## Zn$_{3}$Y$_{3}$In$_{2}$Mg (space group #38)
OFR2 results
remark: doubtful: it includes the strain energy of another functional's geometry
ΔH$_{mix}$ relative to MgYZn (P$\bar{6}$2m) and InYZn (P$\bar{6}$2m): -29.13 meV atom⁻¹